ZnSe (F-43m) with Cu on 3.12% of the Zn sites (6.9×10²⁰ cm⁻³), periodic array of neutral dopants, at the undoped r2SCAN lattice, no spin-orbit coupling | LAK on r²SCAN geometries (remark: not checked against measurements; its carriers are neither clearly free nor bound; the valence band edge is ill-defined) | mean energy of the majority-spin Cu d level in the valence band (above the valence band edge): -0.24 eV | bottom of the majority-spin Cu d level in the valence band (above the valence band edge): -0.53 eV | top of the majority-spin Cu d level in the valence band (above the valence band edge): -0.09 eV | filling of the majority-spin Cu d level in the valence band: 100 % | share on Cu of the majority-spin Cu d level in the valence band: 31 %